First-principles data

Q: What does a dielectric-dependent hybrid+SOC give for the β-AlIn0.5Ga0.5O3/β-Al0.25In0.5Ga1.25O3 interface, strained to β-Ga2O3 (010)?
A: The CBO (β-Al0.25In0.5Ga1.25O3 relative to β-AlIn0.5Ga0.5O3) is -0.362 eV, the calculated E_g(β-AlIn0.5Ga0.5O3) is 5.14 eV and the calculated E_g(β-Al0.25In0.5Ga1.25O3) is 4.58 eV.

Task: estimate the r2SCAN+rVV10 result for Pnma PtSi(101) on I41/amd HfSiO4(101) (remark: this method failed a lab check: work of separation).
Answer: ideal work of separation 1.18 J/m2

Q: What does r2SCAN+rVV10 give for Pmmn Ag3Sn(001) on Fm-3m NbN(100)?
A: The ideal work of separation is 1.31 J/m2, the minimum atom–atom distance between film and substrate is 2.42 angstrom and the work function difference (Ag3Sn minus NbN) is 1.26 eV.

Task: estimate the r2SCAN+rVV10 result for P21/m HfSe3(001) on P4mm BaTiO3(100).
Answer: ideal work of separation 0.483 J/m2 and minimum atom–atom distance between film and substrate 3.36 angstrom

Task: estimate the r2SCAN+rVV10 result for Ba(110) on CaO(110) (rock salt structure).
Answer: interface spacing 2.28 angstrom

Q: What does r2SCAN+rVV10 with HSE06 band edges give for TiIr3(110) deposited on BaCu2S2(100) (remark: this method failed a lab check: a barrier's change between two metals on one substrate)?
A: The electron barrier height is 1.21 eV and the hole barrier height is 0.826 eV.

Task: estimate the r2SCAN+rVV10 result for the CdTe(110)/CaO(100) interface, coincidence cell 2.
Answer: ideal work of separation 0.316 J/m2, minimum atom–atom distance between film and substrate 2.23 angstrom and interfacial dipole shift 1.14 eV

Task: estimate the r2SCAN+rVV10 result for the Ag(100)/Cu2CdSnTe4(001) interface (remark: this method failed a lab check: work of separation).
Answer: ideal work of separation 1.06 J/m2

Q: What does r2SCAN+rVV10 give for the interface between Al3Sc(111) and Ta2C(0001) (anti-CdI2 structure)?
A: The ideal work of separation is 3.93 J/m2, the effective work of adhesion min(W_sep, 2γ_metal) is 3.00 J/m2, the equilibrium wetting angle θ_eq is 0 degrees and the interface spacing is 2.35 angstrom.

Q: What does r2SCAN+rVV10 give for In2AlN3 [Cmc21]?
A: The cell volume per atom is 13.5 Å3/atom.

Task: estimate the r2SCAN+rVV10 result for W(110) on ZrO2(−111) (baddeleyite structure) (remark: this method failed a lab check: a work of adhesion's change between two substrates).
Answer: ideal work of separation 1.82 J/m2, effective work of adhesion min(W_sep, 2γ_metal) 1.82 J/m2 and equilibrium wetting angle θ_eq 122 degrees

Task: estimate the DFT-r2SCAN result for Fe5Ir3 [#65].
Answer: weight gain in the first step of aluminum uptake 2.5 %

Task: estimate the r2SCAN+rVV10 with HSE06 band edges result for the CaS(100)/Ba3As2O8(01-12) heterointerface.
Answer: VBO (CaS relative to Ba3As2O8) 2.89 eV and CBO (CaS relative to Ba3As2O8) 0.0171 eV

Task: estimate the a dielectric-dependent hybrid+SOC result for β-AlIn0.5Ga0.5O3/β-Al0.75Ga1.25O3 on β-Ga2O3(001).
Answer: CBO (β-Al0.75Ga1.25O3 relative to β-AlIn0.5Ga0.5O3) 0.455 eV, calculated E_g(β-AlIn0.5Ga0.5O3) 5.14 eV and calculated E_g(β-Al0.75Ga1.25O3) 5.71 eV

Task: estimate the r2SCAN with HSE06 band edges result for a Mn gate on a-HfO2 (remark: a learned potential made the glass; doubtful).
Answer: hole barrier height 3.83 eV

Task: estimate the r2SCAN+rVV10 result for ZnC4O4·2H2O [#15].
Answer: net magnetization 0.00 μB/atom

Task: estimate the r2SCAN+rVV10 with HSE06 band edges result for the Ga4GeO8(20-1)/MgTe(11-20) heterointerface, coincidence cell 3.
Answer: VBO (Ga4GeO8 relative to MgTe) -3.66 eV and CBO (Ga4GeO8 relative to MgTe) -2.52 eV

Q: What does r2SCAN+rVV10 give for the K2PtS2(013)/Si(110) interface, coincidence cell 3?
A: The ideal work of separation is 1.00 J/m2, the minimum atom–atom distance between film and substrate is 2.25 angstrom and the interfacial dipole shift is -2.37 eV.

Task: estimate the r2SCAN+rVV10 with HSE06 band edges result for the Cu2CdSiTe4(110)/BAs(110) heterointerface.
Answer: VBO (Cu2CdSiTe4 relative to BAs) 0.0888 eV and CBO (Cu2CdSiTe4 relative to BAs) -0.526 eV

Task: estimate the r2SCAN+rVV10 result for Fm-3m Rb2Te(111) on Fd-3m Si(111).
Answer: minimum atom–atom distance between film and substrate 2.58 angstrom

Task: estimate the DFT-r2SCAN result for the (010) surface of TiMo5 [C2/m].
Answer: work function 4.54 eV

Task: estimate the r2SCAN+rVV10 result for the Ag(111)/RbLuSe2(10-14) interface (remark: this method failed a lab check: work of separation).
Answer: ideal work of separation 0.712 J/m2

Q: What does r2SCAN+rVV10 give for P4/ncc Sr3SiO5(101) on I-4 BPO4(100)?
A: The ideal work of separation is 1.57 J/m2, the minimum atom–atom distance between film and substrate is 1.35 angstrom and the interfacial dipole shift is -2.79 eV.

Q: What does r2SCAN+rVV10 give for Fm-3m TaC(100) on P63/mmc BaAgSb(10-10)?
A: The minimum atom–atom distance between film and substrate is 2.27 angstrom and the interfacial dipole shift is 0.165 eV.

Q: What does r2SCAN+rVV10 give for Fm-3m LiI(100) on Fm-3m YN(100)?
A: The ideal work of separation is 0.467 J/m2, the minimum atom–atom distance between film and substrate is 1.98 angstrom and the interfacial dipole shift is 0.423 eV.

Task: estimate the r2SCAN+rVV10 with HSE06 band edges result for Pm-3m SrMnO3(100) on Fd-3m Si(100).
Answer: VBO (SrMnO3 relative to Si) -1.48 eV and CBO (SrMnO3 relative to Si) -0.645 eV

Q: What does r2SCAN+rVV10 give for the Cs(100)/LaCuOS(001) interface (remark: this method failed a lab check: work of separation)?
A: The ideal work of separation is 0.845 J/m2.

Task: estimate the r2SCAN+rVV10 with HSE06 band edges result for Ag(111) deposited on ilmenite-type CaSnO3(0001) (remark: this method failed a lab check: a barrier's change between two metals on one substrate).
Answer: electron barrier height 1.66 eV and hole barrier height 3.14 eV

Q: What does r2SCAN+rVV10 with HSE06 band edges give for R3m Ga3PO7(11-20) on Fm-3m CaF2(111)?
A: The VBO (Ga3PO7 relative to CaF2) is 1.82 eV and the CBO (Ga3PO7 relative to CaF2) is -2.21 eV.

Task: estimate the r2SCAN+rVV10 result for the Ca3SiO(110)/MoSe2(0001) interface.
Answer: ideal work of separation 0.689 J/m2, minimum atom–atom distance between film and substrate 2.56 angstrom and interfacial dipole shift -1.71 eV

Q: What does HSE06+SOC give for the In0.375Ga0.625As/In0.8125Ga0.1875P interface, strained to In0.375Ga0.625As (110)?
A: The CBO (In0.8125Ga0.1875P relative to In0.375Ga0.625As) is 0.281 eV, the VBO (In0.375Ga0.625As relative to In0.8125Ga0.1875P) is 0.464 eV, the calculated E_g(In0.375Ga0.625As) is 0.751 eV and the calculated E_g(In0.8125Ga0.1875P) is 1.50 eV.

Q: What does r2SCAN with HSE06 band edges give for HfPt on amorphous Al2O3 (remark: a learned potential made the glass; doubtful)?
A: The hole barrier height is 4.42 eV.